## polar orthorhombic (Pca21) Hf0.5Zr0.5O2 with Y on 12.5% of the cation sites and Nb on 12.5% of the cation sites, 0 GPa, Hf12Zr12Y4Nb4O64 quasirandom supercell, single configuration, single domain, 1-axis on the long axis, 3-axis on the polarization vector as defined from cubic fluorite
r2SCAN meta-GGA results
remark: not checked against measurements
elastic constant C11: 300 GPa
elastic constant C22: 368 GPa
elastic constant C33: 363 GPa
elastic constant C23: 117 GPa
elastic constant C13: 83 GPa
elastic constant C12: 110 GPa

## (Mg, V)-codoped w-AlN with Mg on 4.17% and V on 2.08% of cation sites, no applied stress, one SQS realization with cell contents Al45Mg2VN48, uniformly poled (one domain)
DFT-LDA results
remark: not checked against measurements
elastic constant C11: 380 GPa
elastic constant C12: 143 GPa
elastic constant C13: 114 GPa
elastic constant C33: 344 GPa
elastic constant C44: 111 GPa